According to PET-OMat-S (machine-learned potential), trigonal CoCs2SeSF (P3m1, #156) has a cell volume per atom of 23.9 Å³/atom.
According to HSE12s, the (100) surface of Ga7Al3 (C2/m) (7.4 Å film) has an electronic DOS in a window of about ±0.2 eV centered on the Fermi energy of 0.347 states/eV per atom.